DFT results

r²SCAN gives In4Co2Sc5 (space group Pbam) (remark: the crystal is unstable) an energy liberated by reaction with solid Al of 0.98 eV per Al atom.

r2SCAN+rVV10 with HSE06 band edges predicts that a vertical MoTeS/MoSSe heterostructure of monolayers (remark: this method failed a lab check: barrier for holes) has a valence band step from MoTeS to MoSSe of 0.590 eV.

r2SCAN+rVV10 with HSE06 band edges predicts that AlTaO4(010) grown on Si(111) has a valence band step from Si to AlTaO4 of -3.67 eV and a conduction band step from Si to AlTaO4 of 0.193 eV.

r2SCAN+rVV10 with HSE06 band edges predicts that Fm-3m Ag(100) on Fm-3m SrS(100), fit 2 (remark: this method failed a lab check: a barrier's change between two metals on one substrate) has a Schottky barrier Φ_n of 1.06 eV and a Schottky barrier Φ_p of 2.35 eV.

r2SCAN+rVV10 gives the RuO2(110)/Mo2GaC(10-10) interface a work of separation of 2.09 J/m², a shortest interfacial contact distance of 1.91 Å and a work function difference (RuO2 minus Mo2GaC) of 1.22 eV.

a dielectric-dependent hybrid with spin–orbit coupling predicts that the β-(In0.125Ga0.875)2O3/β-(Al0.375Ga0.625)2O3 heterojunction, pseudomorphic on β-Ga2O3(−201) (remark: this method failed a lab check: barrier for holes) has a valence band step from β-(Al0.375Ga0.625)2O3 to β-(In0.125Ga0.875)2O3 of 0.243 eV.

r2SCAN+rVV10 with HSE06 band edges gives Cmc21 MoP2(010) on P42/mnm MgF2(110) (remark: this method failed a lab check: a barrier's change between two metals on one substrate) a Schottky barrier Φ_n of 3.36 eV and a Schottky barrier Φ_p of 6.27 eV.

r²SCAN gives TaAl2 (space group Pnma) a volume of 16.0 Å^3/atom.

r²SCAN predicts that (Ga,Mg)O_x-inserted amorphous SiO2/HfO2 (inserted cations: 75% Ga, 25% Mg) (remark: a learned potential made the glass) has a V_th shift of 0.044 V, a thickness increment Δt of 1.93 Å and an energy difference ΔE per cation relative to the parent oxide crystal of 0.225 eV.

r2SCAN+rVV10 gives P63mc GaN(10-10) on Pna21 ZnGeN2(100) a work of separation of 3.93 J/m², a shortest interfacial contact distance of 1.89 Å and an interface dipole Δ of -0.157 eV.

r2SCAN+rVV10 gives the rhombohedral CuAlO2(01-12)/AgGaS2(101) interface, coincidence cell 2 a work of separation of 0.610 J/m², a shortest interfacial contact distance of 1.95 Å and an interface dipole Δ of -0.343 eV.

r2SCAN+rVV10 gives the SrPd2(110)/SiC(110) [F-43m] interface a shortest interfacial contact distance of 2.26 Å and an interface dipole Δ of -1.43 eV.